BaZnO<sub>2</sub> (P3<sub>1</sub>21) / r2SCAN+U / net magnetization 0.00 Bohr magnetons per atom
Nb<sub>4</sub>InB<sub>6</sub>S<sub>2</sub> (P-6m2) / r2SCAN / net magnetization 0.00 Bohr magnetons per atom
MoZn<sub>4</sub>In<sub>7</sub>Sn<sub>4</sub>Sb<sub>15</sub>I (P1) / r2SCAN+rVV10 / net magnetization 0.00 Bohr magnetons per atom
PmN (Fm-3m) / r2SCAN (remark: 4f moments left out) / net magnetization 0.00 Bohr magnetons per atom
K2Au3Si4O8 (P6/mmm) / r2SCAN / net magnetization 0.00 Bohr magnetons per atom
Ni<sub>2</sub>NbBO<sub>6</sub> (Pnma) / r2SCAN+U / net magnetization 0.00 Bohr magnetons per atom
NbReSi (P-62m) / r2SCAN / net magnetization 0.00 Bohr magnetons per atom
Ba<sub>5</sub>P<sub>3</sub> (R-3m) / r2SCAN+rVV10 (remark: the magnetic order is undecided) / net magnetization 0.12 Bohr magnetons per atom
LaMgAlSiN4 (I-4) / r2SCAN / net magnetization 0.00 Bohr magnetons per atom
Ba5Pt2Ga2O5 (I4/mmm) / PBEsol / net magnetization 0.00 Bohr magnetons per atom
La<sub>3</sub>O<sub>3</sub>(O<sub>2</sub>)<sub>2</sub> (C2/m) / r2SCAN / net magnetization 0.00 Bohr magnetons per atom
Ti<sub>6</sub>RhGa (Pmna) / r2SCAN (remark: the magnetic order is undecided) / net magnetization 0.09 Bohr magnetons per atom
Li5Cd2N3 (R-3m) / r2SCAN / net magnetization 0.00 Bohr magnetons per atom
SrCaU2O8 (P21/m) / r2SCAN / net magnetization 0.00 Bohr magnetons per atom
RaBaWO5 (Pnma) / r2SCAN / net magnetization 0.00 Bohr magnetons per atom
CsSi<sub>3</sub>BP<sub>4</sub> (C2/m) / vdW-DF-cx / net magnetization 0.00 Bohr magnetons per atom
Y2Nb3N (P4/nmm) / r2SCAN (remark: the magnetic order is undecided) / net magnetization 0.04 Bohr magnetons per atom
CsRe<sub>2</sub>O<sub>6</sub> (Cmmm) / r2SCAN / net magnetization 0.00 Bohr magnetons per atom
CoPdSn<sub>2</sub>Te<sub>2</sub> (P2<sub>1</sub>/c) / LDA / net magnetization 0.00 Bohr magnetons per atom
Bi<sub>2</sub>Te<sub>2</sub>S (P-3c1) / rev-vdW-DF2 / net magnetization 0.00 Bohr magnetons per atom
Ba<sub>4</sub>Nb<sub>12</sub>O<sub>19</sub> (I4/mmm) / r2SCAN / net magnetization 0.00 Bohr magnetons per atom
WSi (P2<sub>1</sub>3) / r2SCAN / net magnetization 0.00 Bohr magnetons per atom
Ti4GeC2O (R-3m) / r2SCAN / net magnetization 0.00 Bohr magnetons per atom
Fe4Pt3Ga (I4/mmm) / r2SCAN / net magnetization 1.60 Bohr magnetons per atom